rev-vdW-DF2 predicts that Ga2Se2S in R3m has a density of 4.895 g/cm³, a mean distance to the nearest neighbour of 2.418 Å, a lattice constant a of 3.745 Å, a lattice constant c of 27.59 Å and a mean distance from the Ga site to its 6 nearest neighbours of 2.716 Å.
PET-OMat-S (machine-learned potential) gives PdNiIn₂Bi in P3m1 (biaxially strained by +1.5% in the (10-10) plane) a volume of 21.5 Å³ per atom.
r2SCAN predicts that K₂ZnSe₂ in Ibam (at the lattice parameters of K₂MnSe₂) has a mean distance to the nearest neighbour of 2.850 Å and a mean distance from the Zn site to its 4 nearest neighbours of 2.509 Å.
PBEsol+DMFT predicts that KRhBr₆ in R-3 has a largest lasting moment of a d shell in the paramagnet of 0.130 μB, a largest instantaneous moment of a d shell of 1.244 μB and a mass enhancement of the quasiparticles of 1.034.
PBEsol gives Si₃C₂Ge in Cm (biaxially strained by +0.75% in the (001) plane) a density of states within about 0.4 eV of the Fermi level of 0.138 states/eV per atom, an energy relative to the unstrained cell of 1.044 meV/atom and a mean in-plane stress, positive in tension of 1.915 GPa.
HSE06 gives ZnS in P3m1 a calculated band gap of 3.41 eV. Experimentally, ZnS (phase not stated) has a band gap of 3.8 eV (298 K).
LDA gives SiH8 in I-4m2 (at 2 GPa) a mean electron effective mass of 0.50 electron masses.
PET-OMat-S (machine-learned potential) gives Eu₂InBi₅ in I4/mmm (remark: not the ground state; without LO-TO splitting) a highest zone-center phonon frequency of 92 cm⁻¹.
LDA predicts that CrPt₆As in P4/mmm has a volume of 14.6 Å³ per atom.
PBEsol predicts that Nb₂Ag in P4/nmm has a formation energy of 0.11 eV per atom.
PET-MAD-S 1.6 (machine-learned potential) predicts that BaSeCl in Immm has a formation energy of -2.30 eV per atom.
r2SCAN+D3(BJ) gives C₂₄H₁₄N₂O₂Te₂ in P2₁/c (remark: doubtful) a hole mass (harmonic mean over directions) of 3.827 m_e.